* InAl6 in C2/m, (100) surface, 14.2 Å film: GGA-PBE (remark: doubtful: it includes the strain energy of another functional's geometry) surface energy 0.73 J/m²
* TaW2N3 in P-62m, (10-10) surface, 17.3 Å film: PET-OMat-S (machine-learned potential) surface energy 1.83 J/m²
* (311)-oriented alpha-W surface, 6.7 Å film: spline MEAM (force field) surface energy 3.57 J/m²; vs expt.: W (Im-3m): mean surface energy = 2.9 J/m²
* (001)-oriented scheelite HfGeO₄ surface, 10.6 Å film: GGA-PBEsol (remark: doubtful: it includes the strain energy of another functional's geometry) surface energy 1.32 J/m²